Computed values

When an F-decorated As vacancy near the Al₂O₃ interface on the As-terminated GaAs(001) surface (0.7 Å deep in GaAs, interface 1, top As-terminated GaAs(001)/Al₂O₃ interface) is calculated with HISS (remark: one site in one model; a metastable level in HSE06; its depth differs with its charge; the same calculation in HSE06 missed its lab check), the transition level above valence band of GaAs (+2/+1) is 0.77 eV. We ran r2SCAN on a vacant As site close to the coherent, pseudomorphic Al₀.₂₅Ga₀.₇₅As/GaAs(001) interface (in GaAs, 3.5 Å from interface 1, bonded to 4 Ga atoms) (remark: one site in one model; the same calculation in HSE06 missed its lab check) and found that its transition level above valence band of GaAs (+1/-1) is 0.45 eV.